In the lab, Cd3P2 (P42/nmc) shows a band gap of 0.55 eV (tetragonal). With hybrid DFT (HSE06), we obtain for α-cadmium phosphide a calculated band gap E_g of 0.71 eV. With r²SCANh, we obtain for neutral V_{N} in cation-ordered orthorhombic zinc titanium nitride (N-rich) a defect formation energy of 3.74 eV. In experiments on Cu3Sn (phase not stated), the density is 8.9 g/cm³ (298 K). With r²SCAN+rVV10, we obtain for Cu3Sn (P63/mmc) a volumetric mass density of 9.28 g/cm³, an energy above the lowest-energy combination of other phases of 13 meV per atom, a cohesive energy per atom of 3.96 eV atom⁻¹ and a DOS at E_F of 0.24 per eV per atom. Calculations on the (110) face of Ni5Si2 (Cccm) with DFT (r2SCAN) yield a r2SCAN molecular adsorption energy of H2O of -0.68 eV. Calculations on the (0001) face of Co3Si (P63/mmc) (no spin) with DFT (r2SCAN) yield a workfunction of 4.95 eV. With r²SCAN+U, we obtain for the (10-12) face of Mg2VO3 (P-3m1) an E_surf of 1.19 J/m^2. Calculations on H_{i} in BiSb7Te12 (C2/m) with the study of a defect (r²SCAN+rVV10, against HSE06's band edges) yield a defect formation energy for a midgap Fermi level, minimized over the allowed atomic chemical potentials of 1.71 eV. With G0W0 from r²SCAN (with r²SCAN's spin-orbit coupling added), we obtain for Mg2HgSe3 (P-4m2) a calculated spin-orbit-corrected G0W0 minimum direct gap of 1.71 eV and a calculated direct QP gap minus fundamental QP gap (G_0W_0, SOC included) of 0.00 eV. With r²SCAN+rVV10, against HSE06's band edges, we obtain for S_{I} in AcH2I (P-3m1) a depth of the donor charge transition level from the CBM of 1.71 eV, an acceptor ionisation energy (E_A − E_V) of 1.80 eV and a deepest defect energy level (above the VBM or below the CBM, whichever is closer) of 1.71 eV. With r²SCAN+U, we obtain for YMoO3 (Pnma) a ΔG_OH* of -1.10 eV, an OER overpotential of 1.69 V, a ΔG(OH* → O*) of 0.26 eV and an absolute difference between 1.6 eV and the free energy change of the OH-to-O step of 1.34 eV. Calculations on an isolated Ag impurity in CrB-type zirconium monosilicide with DFT (r2SCAN) yield an enthalpy of solution of Ag substituting for Si of 0.68 eV, an E_sol(Ag_Si) at the solubility limit of 0.68 eV, a volume change per Ag atom substituting for Si of 7.9 Å^3 and a binding energy E_bind of the Ag–vacancy pair (Ag on the Si sublattice) of -0.35 eV. With r²SCAN+rVV10, we obtain for the (111) face of La2MgPdO6 (P21/c) an electron affinity (semilocal DFT) of 4.13 eV and a depth of the valence band maximum below the vacuum level in semilocal DFT of 6.25 eV. Calculations on Na3Mg2SbS6 (C2/m) with DFT (r2SCAN) yield a cell volume per atom of 20.1 Å3/atom. With DFT (r2SCAN), we obtain for Y4AlSe2 (R-3m) a volumetric mass density of 4.83 g/cm³, an energy above the lowest-energy combination of other phases of 100 meV per atom, a cohesive energy per atom of 4.81 eV atom⁻¹ and a DOS at E_F of 0.36 per eV per atom. With hybrid DFT (HSE06), we obtain for V2TeO6 (P42/mnm) a heat of formation of -2.06 eV atom⁻¹. With DFT (r2SCAN), we obtain for PtAg3 (Pm-3m) a heat of formation of -0.02 eV atom⁻¹. Calculations on Ca2Co2Br (P63/mmc) with DFT (r2SCAN) (remark: the magnetic order is undecided) yield a largest site-resolved magnetic moment of 1.62 μ_B, a magnetization of 0.24 T, an unsigned degree of spin polarisation at E_F of 2 % and a min(E_non-FM) − E_FM of 1 meV per magnetic atom. Calculations on Nb2AlB6 (P6/mmm) with DFT (PBEsol) yield a magnetic moment of 0.00 μ_B/atom. Measurements on MgTe (F-43m) find a band gap of 3.4 eV (zincblende, direct, low temperature). With G0W0 from r²SCAN, we obtain for zincblende magnesium telluride (against: CdTe) a calculated G₀W₀ quasiparticle band gap of 4.12 eV. As measured, SiC (phase not stated) has a formation enthalpy of -65.3 kJ/mol (298 K). Calculations on 2H-silicon carbide (P63mc) with DFT (r2SCAN) yield a heat of formation of -0.29 eV atom⁻¹. Calculations on Ti5Sn2N3 (R-3m) with DFT (r2SCAN) yield a calculated band gap E_g of 0.00 eV. Calculations on an isolated Nb impurity in NbPd15B8 (Cm) with DFT (r2SCAN) yield an enthalpy of solution of the dopant of 0.58 eV, a dissolution energy per dopant atom at saturation of 2.32 eV, a ΔV per solute atom of 3.8 Å^3 and an E_b (solute–vacancy) of 0.50 eV. With DFT (r2SCAN), we obtain for Sc2CuSi (P21/m) a shear modulus G of 38 GPa and a Young's modulus of 100 GPa. With DFT (r2SCAN), we obtain for the (210) surface of NbMnP (Pnma) a workfunction of 4.29 eV. With r²SCAN+rVV10, we obtain for the (100) face of TiTa4Nb4 (I4/mmm) an E_surf of 2.60 J/m^2. With DFT (r2SCAN), we obtain for the (001) surface of MnSn15O32 (Fmmm) an E_surf of 1.34 J/m^2. Calculations on NaNb3O8 (sodium triniobate) (Pmmn) with hybrid DFT (HSE06) yield a calculated band gap E_g of 4.14 eV. Calculations on the (01-15) face of Ba3Lu4O9 (R32) with DFT (r2SCAN) yield an E_surf of 1.11 J/m^2. Calculations on antiperovskite Fe3PdN with DFT (r2SCAN) yield a cell volume per atom of 11.4 Å3/atom. With DFT (r2SCAN), we obtain for Fe2ReAl (P4/mmm) a calculated band gap E_g of 0.00 eV. Calculations on the (101) face of SrAg8Al4 (I4/mmm) with DFT (r2SCAN) yield an E_surf of 0.98 J/m^2. Calculations on the (001) surface of PdH6C4O4 (P21/m) with the study of adsorption in HSE06 (starting from r²SCAN+rVV10's structures) yield an E_ads of CO (HSE06) of -0.01 eV.